* RbTl3U2Te6 (C2/m): r2SCAN+rVV10 convex hull distance ΔE_hull 45 meV/atom, cohesive energy of the solid 3.69 eV atom⁻¹, density 7.24 g cm⁻³, SOC-corrected formation energy -0.751 eV atom⁻¹
* MoCr4Al (F-43m, #216): r2SCAN (remark: metallic, and in good metals electrons carry most of the heat) Pugh's ratio B/G 2.26, longitudinal speed of sound 7.26 km/s, vt 3.83 km/s, average speed of sound 4.28 km/s, Debye temperature θD 547 K, minimum lattice thermal conductivity 1.5 W/m-K
* CaLa6Mg5 (Cmmm, #65): r2SCAN mean net atomic charge of Ca from Bader analysis 0.93 e, mean net atomic charge of La from Bader analysis 0.54 e, mean net atomic charge of Mg from Bader analysis -0.83 e
* Zr2OsSi2 (P4/mbm): r2SCAN plasma frequency ωp 1.94 eV, vF,rms 2.69 ×10⁵ m/s, bulk resistivity × electron mean free path 42.1 ×10⁻¹⁶ Ω m², lowest plasma frequency ωp 1.80 eV, plasma frequency along the direction where it is highest 2.18 eV, resistivity–mean free path product along the best axis 32.0 ×10⁻¹⁶ Ω m²
* Sr3Ir2In3 (C2/m): r2SCAN volume-normalised absorption cross-section of a small spherical particle in water over 400–700 nm 25 μm²/μm³, volume-normalised absorption cross-section of a small spherical particle in water over 700–1350 nm 6.6 μm²/μm³
* RuBr4F6 (P21/c): r2SCAN+rVV10 net magnetization 0.00 μB per atom
* SbSeS5 (P1, #1): HSE06 calculated energy gap 2.38 eV
* TiMo2GaC2 (P63/mmc): r2SCAN density of electronic states at εF 0.43 per eV per atom
* Sc6RuAl (I4/mmm, #139): r2SCAN unsigned quadrupole coupling constant (QCC) of Al 3.25 MHz, highest NQR transition frequency for Al 0.975 MHz
* C30H30Dy2N2O16 (P-1): r2SCAN+rVV10 (remark: 4f levels left out) dE_g/dP -108 meV/GPa, calculated dE_g/d ln V 2.01 eV, calculated volume deformation potential of the minimum direct band gap 1.75 eV, K 18.6 GPa
* CaNi (R-3m, #166): r2SCAN+rVV10 volume-normalised absorption cross-section of a small spherical particle in water over 400–700 nm 23 μm²/μm³, volume-normalised absorption cross-section of a small spherical particle in water over 700–1350 nm 10 μm²/μm³
* Sc3MnAl3Ge2 (P-62m, #189): r2SCAN scandium 3d density of states at the Fermi energy per eV per scandium atom 0.63, manganese 3d density of states at the Fermi energy per eV per manganese atom 1.11, aluminum 3p density of states at the Fermi energy per eV per aluminum atom 0.15, germanium 4s density of states at the Fermi energy per eV per germanium atom 0.011, germanium 4p density of states at the Fermi energy per eV per germanium atom 0.20